Computed values

trigonal KY₂AsTe₂ [P3̄m1] | r2SCAN+rVV10 | E_f -1.7 eV atom⁻¹
orthorhombic GaReO₅ [P2₁2₁2₁] | r²SCAN | compression modulus 8 GPa
Ce2Ni4Al3 [Cmce] | r²SCAN | ρ 6.91 g/cc | energy relative to the most stable decomposition products 57 meV atom⁻¹ | E_coh 4.66 eV atom⁻¹ | Fermi-level density of states 0.88 per eV per atom
orthorhombic La₂OTe₂ [Pnma] | r²SCAN | average surface energy of the equilibrium crystal shape 0.39 J m⁻² | area fraction of the dominant facet family in the Wulff shape 35 % | flatness of the minimum-surface-energy crystal shape 1.18 | elongation of the equilibrium crystal habit 1.6 | degree of sphericity of the equilibrium crystal habit 0.87 | formation energy ΔEf for a 5 nm crystallite -2.428 eV atom⁻¹